## Sc<sub>2</sub>Cu<sub>2</sub>S<sub>2</sub>TeSe (space group No. 8)
N12 results
atomic volume: 19.9 Å^3/atom

## PbGe<sub>8</sub>C (space group No. 160)
SCAN+rVV10 results
atomic volume: 21.9 Å^3/atom